With r2SCAN meta-GGA, we obtain for a neutral W vacancy (V(W)) in rhombohedral Mg1 O6 W1 Zn2 [#146] (40-atom simulation cell) a total spin magnetic moment of the cell of 6 μ_B and a largest on-site spin moment of 0.800 μ_B.
Calculations on Te substituting for I (site 2 of 2) in K2ScTlI6 [R3] (1 in 24) with DFT-LDA yield a total spin magnetic moment of the cell of 1 μ_B and a largest on-site spin moment of 0.794 μ_B.